DFT results

| compound | symmetry | case | method | remark | result |
|---|---|---|---|---|---|
| MnCoGa | I4mm | (110) surface, 10.4 Å film | PBEsol | - | net magnetization 1.40 Bohr magnetons per atom |
| cubic NaLi3Ca4Tl4Sn4 | P-43m | - | r²SCAN | doubtful: the gap is so narrow that the bands may be crossed or inverted | calculated electronic band gap 0.12 eV |
| tetragonal La4InTe3 | I4/mmm | zinc substituting for indium, 1 of 4 replaced | r²SCAN | - | a 6.503 Å; c lattice constant 13.03 Å; average nearest-neighbor distance at the 6-coordinate dopant site 3.185 Å; relative variation of the volume per atom -0.829 % |
| tetragonal Sc5Bi4Se(100) slab | I4/mmm | 8.3-Å-thick slab | PBEsol | - | surface energy σ 0.96 J/m² |